Calculated properties

Au₂In₂TeSe₃ (C2, no. 5) was studied in PBEsol, where its lowest optical phonon at the zone centre (negative if imaginary) equals 22.24 cm⁻¹.
K₂MgH₃F (Immm, no. 71) (at 3 GPa) was studied in r2SCAN, where its lowest optical phonon at the zone centre (negative if imaginary) equals 123.1 cm⁻¹, its mean electronic relative permittivity equals 2.669 and its long-wavelength refractive index (mean over directions) equals 1.634.
LiBa₂SbO (P4/mmm, no. 123) was studied in MACE-MPA-0 (machine-learned potential), where its lowest optical phonon at the zone centre (negative if imaginary) equals -167.9 cm⁻¹.
Within rVV10, 3R-NbSe2 (R3m) (+1% biaxial strain in the (0001) plane) is found to have a lowest optical phonon at the zone centre (negative if imaginary) of 121.1 cm⁻¹.
Within r2SCAN, SiGe₇ (R3, no. 146) (remark: metallic, and in good metals electrons carry most of the heat; the lattice part leaves out scattering by electrons, so may be too high) is found to have a lowest optical phonon at the zone centre (negative if imaginary) of 92.82 cm⁻¹, a mean lattice thermal conductivity at 300 K of 12.88 W/(m K), a lattice thermal conductivity along the c axis at 300 K of 12.91 W/(m K) and a mean lattice thermal conductivity at 300 K with a single isotope of each element of 13.71 W/(m K).
Fe4Ag5 (I4/mmm) (on the lattice of Fe4Pt5) was studied in r2SCAN, where its lowest optical phonon at the zone centre (negative if imaginary) equals 72.80 cm⁻¹.
Within r2SCAN, Sc₂AuCu (Fm3̄m, no. 225) is found to have a lowest optical phonon at the zone centre (negative if imaginary) of 57.26 cm⁻¹.
CaTiIr₂Ge (I4̄m2, no. 119) was studied in HSE06, where its lowest optical phonon at the zone centre (negative if imaginary) equals 117.3 cm⁻¹.
Within SevenNet-l3i5 (machine-learned potential), MoPtAl2 (P4/mmm) is found to have a lowest optical phonon at the zone centre (negative if imaginary) of 93.40 cm⁻¹.
Within MACE-MPA-0 (machine-learned potential), In3BN2P2 (P3m1) is found to have a lowest optical phonon at the zone centre (negative if imaginary) of 34.96 cm⁻¹.
Within PET-OMat-S (machine-learned potential), KNbTe₂ (P6̄m2, no. 187) is found to have a lowest optical phonon at the zone centre (negative if imaginary) of 88.21 cm⁻¹, a mean lattice thermal conductivity at 300 K of 4.469 W/(m K), a lattice thermal conductivity across the c axis at 300 K of 5.249 W/(m K), a lattice thermal conductivity along the c axis at 300 K of 2.911 W/(m K) and a mean lattice thermal conductivity at 300 K with a single isotope of each element of 4.542 W/(m K).
Within r2SCAN, MgScCu₂ (Fm3̄m, no. 225) (-2% equibiaxial strain in (111)) is found to have a lowest optical phonon at the zone centre (negative if imaginary) of 91.71 cm⁻¹.